Q: What does r²SCAN give for a complex of a Zr substitutional on Al and a N substitutional on O in corundum (Al2O3) (charge 0, C1 symmetry, atom: the defect's N, with 3 Al and 1 Zr as neighbours)?
A: The maximum eigenvalue of the atom's 3×3 on-site Hessian block (all other atoms frozen) is 41.8 eV/Å², the on-site IFC (intermediate axis, other atoms fixed) is 28.0 eV/Å² and the smallest eigenvalue of the on-site force-constant matrix with all other atoms held fixed is 14.4 eV/Å².

Q: What does r²SCAN give for a complex of a S substitutional on N and an O substitutional on N in wurtzite AlN (charge 0, C1 symmetry, atom: the defect's O, with 3 Al as neighbours)?
A: The maximum eigenvalue of the atom's 3×3 on-site Hessian block (all other atoms frozen) is 27.2 eV/Å², the on-site IFC (intermediate axis, other atoms fixed) is 17.9 eV/Å² and the smallest eigenvalue of the on-site force-constant matrix with all other atoms held fixed is 5.14 eV/Å².

Task: estimate the r²SCAN result for a Si substitutional on Zr in monoclinic ZrO2 (charge -1, C1 symmetry, atom: the defect's Si, with 3 O as neighbours).
Answer: maximum eigenvalue of the atom's 3×3 on-site Hessian block (all other atoms frozen) 34.0 eV/Å², on-site IFC (intermediate axis, other atoms fixed) 25.7 eV/Å² and smallest eigenvalue of the on-site force-constant matrix with all other atoms held fixed 20.4 eV/Å²

Q: What does r²SCAN give for a complex of a substitutional Sn atom and a substitutional O atom in C in #227 (charge -2, C1 but nearly Cs symmetry, atom: the defect's O, with 1 C and 1 Sn as neighbours)?
A: The maximum eigenvalue of the atom's 3×3 on-site Hessian block (all other atoms frozen) is 102.5 eV/Å², the on-site IFC (intermediate axis, other atoms fixed) is 34.3 eV/Å² and the smallest eigenvalue of the on-site force-constant matrix with all other atoms held fixed is 5.92 eV/Å².

Task: estimate the r²SCAN result for Mo on In's site next to N on O's site in bixbyite In2O3 in Ia-3 (charge +1, C1 symmetry, atom: the defect's N, with 1 Mo, 3 In and 2 O as neighbours).
Answer: maximum eigenvalue of the atom's 3×3 on-site Hessian block (all other atoms frozen) 33.7 eV/Å², on-site IFC (intermediate axis, other atoms fixed) 7.84 eV/Å² and smallest eigenvalue of the on-site force-constant matrix with all other atoms held fixed 6.42 eV/Å²

Q: What does r²SCAN give for a complex of a Si substitutional on As and an O substitutional on As in zinc-blende GaAs (charge 0, Cs symmetry, atom: the defect's O, with 3 Ga as neighbours)?
A: The maximum eigenvalue of the atom's 3×3 on-site Hessian block (all other atoms frozen) is 8.44 eV/Å², the on-site IFC (intermediate axis, other atoms fixed) is 8.27 eV/Å² and the smallest eigenvalue of the on-site force-constant matrix with all other atoms held fixed is 3.71 eV/Å².

Task: estimate the r²SCAN result for a complex of interstitial F and a B substitutional on C in 4H-SiC in #186 (4H polytype, charge +2, Cs symmetry, atom: the defect's F, with 1 B and 2 Si as neighbours).
Answer: maximum eigenvalue of the atom's 3×3 on-site Hessian block (all other atoms frozen) 29.7 eV/Å², on-site IFC (intermediate axis, other atoms fixed) 7.09 eV/Å² and smallest eigenvalue of the on-site force-constant matrix with all other atoms held fixed 4.82 eV/Å²

Q: What does r²SCAN give for a complex of a Si substitutional on Hf and a F substitutional on O in ferroelectric orthorhombic HfO2 (charge +1, at a 3-fold site of O, C1 symmetry, atom: the defect's Si, with 4 O and 1 Hf as neighbours)?
A: The maximum eigenvalue of the atom's 3×3 on-site Hessian block (all other atoms frozen) is 53.4 eV/Å², the on-site IFC (intermediate axis, other atoms fixed) is 43.6 eV/Å² and the smallest eigenvalue of the on-site force-constant matrix with all other atoms held fixed is 27.7 eV/Å².